DFT results

Q: What does r2SCAN give for Ta₂W₂O₁₁ (C2)?
A: The Kurtz–Perry effective second-harmonic generation coefficient d_KP is 3.56 pm/V, the maximum SHG coefficient d for parallel pump and harmonic polarizations is 6.02 pm/V and the Miller's ratio is 0.174 pm/V.